crystal  symmetry  case  theory  remark  result  measured
Al7 As6 B2 In1 N4  Pm  -  SevenNet-0 (machine-learned potential)  doubtful: it relaxed to a cell whose proportions differ from the given one's by over 8%  Hill shear modulus 20.34 GPa; Hill-averaged Young's modulus 52.84 GPa; maximum phonon frequency at Γ (simulation cell) 1006 cm^-1; mixing enthalpy with respect to R3m In4BN2As3 and R3m Al4BN2As3 -33.64 meV per atom; νH 0.299; longitudinal sound velocity vl (polycrystalline) 4.105 km/s  -
Al2 C2 Nb3 Zr1  P3m1  -  LDA  -  N(E) within ~0.2 eV of EF 0.396 states/eV per atom  -
Ag1 In1 Mg2 Te4  I-42m  Ge_In, 1 in every 4 substituted  PBEsol  -  substitution energy E_sub 1.23 eV  -
Fe3Al  I4/mmm  -  PBEsol+SOC  -  calculated band gap Eg 0.00 eV  Fe3Al (Fm-3m): band gap 0 eV (metallic, no gap)
Ba2 Li2 S5 Th1  C2/m  (100) slab, thickness t = 12.0 Å  HSEsol  -  calculated band gap Eg 2.78 eV  -
RhPd4Zn5  P4/mmm  (101) surface, 11.9 Å film  BEEF-vdW  -  vacuum work function 4.48 eV  -
Fe1 Ni3  P6_3/mmc  -  r2SCAN  -  lattice constant a 4.977 Å; c 4.041 Å; theoretical density 8.887 g/cc; average nearest-neighbor distance 2.468 Å; separation of the closest pair of atoms 2.461 Å  -
Cu2 O8 Ti3  C2/m  neutral V_Ti (site 2 of 2), 26-atom simulation cell  PBEsol  not the ground state; doubtful: the moment doesn't fit the electron count, so bands are partly filled on this k-mesh  total magnetic moment per cell 2.242 μB; maximum local spin moment 0.467 μB  -
ZrTiPd14  P4/mmm  neutral Pd vacancy (site 2 of 5), 32-atom cell  r2SCAN  -  mean outward NN displacement Δr around the defect -0.019 Å; greatest distance moved by any host atom 0.027 Å  -
TaMo  C2/m  (100) surface, 4.0 Å film  PBEsol  -  vacuum work function 4.25 eV  -
ZnAlGaSe4  Imma  -  MACE-MPA-0+D3(BJ) (machine-learned potential)  -  V/N 21.2 Å^3/atom  -
Au3 V1  Pm-3m  -  LDA  doubtful  N(E) within ~0.4 eV of EF 1.092 states/eV per atom  -
As2 S1 Sc6  C2/m  -  AM05  -  calculated band gap Eg 0.00 eV  -
Ru4Ir4Co  I4/mmm  neutral Ru vacancy, 27-atom cell  r2SCAN  -  N(E) within ~0.4 eV of EF 0.987 states/eV per atom; spin polarization near the Fermi level -5.23 %; total magnetic moment per cell 4.083 μB; maximum local spin moment 1.769 μB  -
ordered Hg0.5Zn0.5Te  I-42d  (110) slab, thickness t = 13.4 Å  HSE12s  -  ionization energy 5.54 eV  -
Cs1 Mo1 O6 Te1  P312  (11-20) slab, thickness t = 10.7 Å  PBEsol  doubtful: the cells may differ in a second way, such as a distortion that only some of them made, so their differences needn't come from the stated change  calculated band gap Eg 2.51 eV  -
Ag1 Au2 Cu1 Sn2  Cmme  -  PBEsol  -  elastic-constant Debye temperature TD 199.0 K  -
LuVO4  C2/c  Sc substituting for Lu, 1 in 4  r2SCAN  -  lattice constant a 7.008 Å; unit-cell parameter b 10.92 Å; c 4.954 Å; average distance from the dopant site to its 8 nearest neighbors 2.263 Å; lattice volume change on a per-atom basis -1.960 %  -
ordered In0.25Ga0.75Sb  Pmm2  neutral In_Ga (site 1 of 2), 32-atom simulation cell  HSE06  -  calculated max. energy gap near EF 0.529 eV; calculated electronic gap between occupied and empty levels 0.529 eV  undoped In0.25Ga0.75Sb (alloy, F-43m): band gap 0.5 eV (polycrystal, 300 K, electrical and optical)
Al2 C4 Ta3 Zr3  P3m1  Ge_Al (next to 6 Al, 3 Ta and 3 Zr), 1 in every 6 substituted  PBEsol  -  substitution energy E_sub -0.50 eV  -
HgTl4S2  P-1  (100) surface, 15.5 Å film  HSE06  -  calculated minimum direct band gap 1.804 eV  -
Ag3 I4 Li1  I-42m  neutral Li_i, vs. pure elements, 32 atoms/cell  r2SCAN  -  E_f 0.56 eV  -
Sc5ZrRh4  P4/mmm  (110) surface, 6.8 Å film  PBEsol  -  surface energy 1.68 J m-2  -
D022 VAl3  -  Ti_Al (site 2 of 2), 1 in every 27 substituted  PBEsol  -  N(E) within ~0.4 eV of EF 0.385 states/eV per atom  -